With MVS, we obtain for the (001) surface of TiV3 (space group Cmcm) (10.5 Å film) a calculated energy gap of 0.00 eV. With GGA-PBEsol, we obtain for Mn substituting for Ni (site 4 of 4) in Pd3Ni4 (space group R3m) (25% Mn) (remark: doubtful) an electronic DOS in a window of about ±0.4 eV centered on the Fermi energy of 1.483 states/eV per atom, a net μ_spin per cell of 6.513 Bohr magnetons and a maximum site-projected spin moment of 3.287 Bohr magnetons. Calculations on the (110) surface of cadmium polonide (CdPo) (space group F-43m) (11.8 Å thick) with LDA (remark: doubtful: it includes the strain energy of another functional's geometry) yield an E_surf of 0.29 J/m2. Calculations on Cd4CaSr3P6 (space group Cm) with HSE yield an avg. distance from Sr to its 11 NNs of 3.315 Å and an avg. distance from Ca to its 11 NNs of 3.276 Å. Calculations on a substitutional potassium impurity at the barium site (K_Ba) (site 1 of 2) in LaBa3Te4 (space group Cmmm) (on 1 of 12 sublattice sites) with vdW-DF-cx (remark: doubtful: it includes the strain energy of another functional's geometry) yield an energy of substitution of 0.66 eV. With MACE-MPA-0 (machine-learned potential), we obtain for rock-salt InSe (space group Fm-3m) a polycrystalline longitudinal sound velocity of 3.038 km s⁻¹, a transverse sound velocity vt of the polycrystalline aggregate of 1.633 km s⁻¹ and a Debye temperature ΘD from the average sound velocity of 182.1 K. Measurements on InSe (hexagonal) find a Debye temperature of 190 K. Calculations on a neutral Al vacancy (site 2 of 2) in Ga4Al2PAs5 (space group R3) (48-atom cell) with r²SCAN (remark: doubtful: the moment doesn't fit the electron count, so bands are partly filled on this k-mesh) yield a net μ_spin per cell of 2.25 Bohr magnetons and a maximum site-projected spin moment of 0.254 Bohr magnetons. With r²SCAN, we obtain for an atomically thin sheet of Pt4HfS2Se8 (space group Cm) (2-layer) (remark: doubtful) a CBM depth below vacuum of 4.81 eV.